Simulation summary

tetragonal SrRh4As3 (P4/mmm) was studied in DFT (r2SCAN), where its states at the Fermi level per eV per atom of its element (Sr 4d) equals 0.22, its states at the Fermi level per eV per atom of its element (Rh 4d) equals 0.37, its states at the Fermi level per eV per atom of its element (As 4s) equals 0.046 and its states at the Fermi level per eV per atom of its element (As 4p) equals 0.26.
Within DFT (r2SCAN), tetragonal Ta2VSi2 (P4/mbm) is found to have a net moment of 0.17 μB per atom.
Within DFT (r2SCAN), triclinic Rb3Ag2HAs4O14 (P-1) is found to have a volume of 16.7 Å³ per atom.
Within r2SCAN+rVV10, triclinic C13H14O3 (P-1) is found to have a bulk over shear modulus of 2.15, a longitudinal sound speed of 3.74 km/s, a transverse sound speed of 2.00 km/s, a mean sound speed of 2.24 km/s, a Debye temperature of 323 K and a minimum lattice thermal conductivity of 1.0 W/(m K).
Within r2SCAN+U, Sr3Fe2O4Cl2 (I4/mmm) is found to have an electron mass (in the ab plane) of 2.2 m_e and an electron mass (along c) of 28 m_e.
Within DFT (r2SCAN), orthorhombic YAg3Al2 (Cmmm) is found to have a nearest neighbours (Al–Al) of 2.68 Å, a nearest neighbours (Ag–Al) of 2.70 Å and a nearest neighbours (Y–Ag) of 3.07 Å.
Ca3Rh2Ga4 (C2/m) was studied in DFT (r2SCAN), where its states at the Fermi level equals 0.48 per eV per atom.
triclinic C12H14N4 (P-1) was studied in r2SCAN+rVV10, where its shear modulus equals 10.3 GPa, its Young's modulus equals 26.4 GPa, its Poisson ratio equals 0.28, its density equals 1.51 g/cm³, its hydrostatic bulk modulus equals 16.6 GPa and its universal anisotropy index equals 6.4.
Within DFT (r2SCAN), HfPd7Ge2 (I4/mmm) is found to have a mean Bader basin volume (Hf) of 12.5 Å³, a mean Bader basin volume (Pd) of 17.5 Å³ and a mean Bader basin volume (Ge) of 13.2 Å³.
monoclinic Ac2AsH3 (C2/m) was studied in DFT (r2SCAN), where its hole mass (at 15° from a) equals 0.66 m_e, its hole mass (along b) equals 1.3 m_e and its hole mass (at 15° from the normal to the ab plane) equals 1.8 m_e.
orthorhombic Sr6RhPt (Amm2) was studied in r2SCAN+rVV10, where its plasma frequency equals 2.40 eV, its rms Fermi velocity equals 3.62 ×10⁵ m/s, its resistivity times mean free path equals 32.5 ×10⁻¹⁶ Ω m², its lowest plasma frequency equals 1.93 eV, its highest plasma frequency equals 2.61 eV and its resistivity times mean free path along best axis equals 27.5 ×10⁻¹⁶ Ω m².
Within DFT (r2SCAN), hexagonal SrHg3 (P6_3/mmc) (remark: metallic, and in good metals electrons carry most of the heat) is found to have an electronic thermal conductivity by Wiedemann Franz at 300 K of 18 W/(m K), a bulk over shear modulus of 4.11, a longitudinal sound speed of 2.15 km/s, a transverse sound speed of 0.92 km/s, a mean sound speed of 1.04 km/s, a Debye temperature of 103 K and a minimum lattice thermal conductivity of 0.25 W/(m K).
orthorhombic MgGaAl14 (Amm2) was studied in DFT (r2SCAN), where its permittivity at 633 nm (ε1) equals -61 and its permittivity at 633 nm (ε2) equals 17.
orthorhombic PtZn3 (Pmmn) was studied in DFT (r2SCAN), where its volume equals 14.0 Å³ per atom.
triclinic Fe5W(PO4)6 (P1) was studied in r2SCAN+U, where its distance to the next valence band of its spin equals 0.18 eV and its distance to the valence top of the other spin equals 1.09 eV.
Within DFT (r2SCAN), tetragonal CaPtGeSi2 (I4mm) is found to have a mean Bader charge (Ca) of 1.43 e, a mean Bader charge (Pt) of -1.97 e, a mean Bader charge (Ge) of -0.45 e and a mean Bader charge (Si) of 0.50 e.
Cu3SeI (P1) was studied in r2SCAN+rVV10 shifted to the HSE06 gap, where its refractive index at 589 nm (at 15° from a) equals 2.85, its refractive index at 589 nm (at 14° from c) equals 2.95 and its refractive index at 589 nm (nearly perpendicular to the ac plane) equals 3.38.
tetragonal Ca2Pt3CuGe4 (P-4m2) was studied in DFT (r2SCAN), where its width of hyperbolic range equals 0.00 eV and its mean interband ε2 from 800 to 2500 nm equals 38.
Bi3Se2S2 (C2/m) was studied in r2SCAN+rVV10, where its electrons per atom (filled shells, Bi 6s) equals 2.0, its band centre from the Fermi level (filled shells, Bi 6s) equals -11.45 eV, its electrons per atom (filled shells, Bi 6p) equals 2.3, its electrons per atom (filled shells, Se 4p) equals 4.6, its band centre from the Fermi level (filled shells, Se 4p) equals -3.51 eV and its electrons per atom (filled shells, S 3p) equals 4.6.
Within DFT (r2SCAN), CaScHf2N4 (Imma) is found to have a unscreened plasma energy of free electrons of 4.87 eV, a least unscreened plasma energy over polarisations of 4.67 eV, a lowest plasmon of 1.82 eV, a width of clear window above plasmon of 0.94 eV, a sunlight absorbed by an opaque piece of 51 % and a daylight through a 10 nm film of 93 %.
Within r2SCAN+rVV10, triclinic C12H32Br2CoO10 (P-1) is found to have an energy above hull of 158 meV/atom, a cohesive energy of 4.09 eV/atom and a density of 1.82 g/cm³.
Within DFT (r2SCAN), cubic La5Mg2Ru3 (I2_13) is found to have a nearest neighbours (Mg–Ru) of 2.77 Å and a nearest neighbours (La–Ru) of 2.87 Å.
Within DFT (r2SCAN), Mg5IrPd4 (P4/mmm) is found to have a mean Bader charge (Mg) of 1.59 e, a mean Bader charge (Ir) of -1.93 e and a mean Bader charge (Pd) of -1.51 e.
tetragonal MgNi5Ga2 (I4/mmm) was studied in DFT (r2SCAN), where its volume equals 11.8 Å³ per atom.